Compound  Space group  Case  Theory  Remark  Result
MoBr3  Pmmn  neutral Cu interstitial, 32-atom cell, Br-rich  rVV10  -  defect formation enthalpy ΔH<sub>f</sub> 1.62 eV
TiNbPdZn  P4mm, tetragonal  neutral Va<sub>Pd</sub> center, 32-atom cell, chemical potentials of the pure elements  r²SCAN  -  defect formation enthalpy ΔH<sub>f</sub> 2.29 eV
Mg<sub>2</sub>PbMnO<sub>6</sub>  R3, rhombohedral  neutral Va<sub>O</sub> center (site 2 of 2), 40-atom cell, chemical potentials of the pure elements  r²SCAN  -  defect formation enthalpy ΔH<sub>f</sub> 2.10 eV
Ca<sub>4</sub>FeO<sub>5</sub>  I4/m, tetragonal  -  GGA-PBEsol  -  density of states within about 0.2 eV of the Fermi energy 0.404 states/eV per atom; DOS spin polarization near E<sub>F</sub> -100 %; largest atomic spin magnetic moment 3.510 μ_B
Sc<sub>3</sub>GaO  Cmcm, orthorhombic  -  r²SCAN+rVV10  -  formation energy per atom -1.71 eV/atom
Sn<sub>2</sub>GeSe<sub>4</sub>  C2/m, monoclinic  -  optPBE-vdW  -  density of states within about 0.4 eV of the Fermi energy 0.396 states/eV per atom
Cd<sub>3</sub>ZnS<sub>3</sub>Te  P3m1, trigonal  (11-20) slab, 10.3 Å thick  GGA-PBEsol  -  IP 5.36 eV
Hf<sub>2</sub>Ta<sub>3</sub>VC<sub>6</sub>  P3m1, trigonal  neutral Va<sub>Ta</sub> center (site 2 of 3), 48-atom cell, chemical potentials of the pure elements  WC  doubtful: it includes the strain energy of another functional's geometry  defect formation enthalpy ΔH<sub>f</sub> 5.93 eV
MgIr<sub>3</sub>  I4/mmm, tetragonal  neutral Va<sub>Mg</sub> center, 32-atom supercell  r²SCAN  -  density of states within about 0.4 eV of the Fermi energy 0.703 states/eV per atom
tetragonal VIr  -  Au<sub>V</sub> center, 1 in every 16 substituted  r²SCAN+D3(BJ)-ATM  -  density of states within about 0.4 eV of the Fermi energy 0.996 states/eV per atom
Ni2In3  P-3m1  Cu substituting for Ni, 1 in 12  MACE-MPA-0 (machine-learned potential)  -  ΔE<sub>sub</sub> 0.52 eV
CaNi<sub>2</sub>Cu<sub>4</sub>  I4/mmm, tetragonal  Al<sub>Ni</sub> center, 1 in every 8 substituted  WC  -  density of states within about 0.4 eV of the Fermi energy 0.550 states/eV per atom